The reaction Si-CH3 + HBr → Si-Br + CH4 of one molecule with one Si-CH3 bond in carbon-doped oxide (SiCOH) with one CH3 for every three Si (amorphous Si₃₀C₁₀O₅₅H₃₀ model) (at one 1.84 Å bond picked for a low product, with the attacked Si bonded to 3 O and 1 C, and the leaving C to 3 H and 1 Si at angles of 111°, 111° and 111° to the bond, in the product) was studied in r2SCAN+rVV10 (remark: the glass is a bond-switching model), where its interatomic distance from the attacked Si center to the Br of the reacting molecule equals 2.21 Å.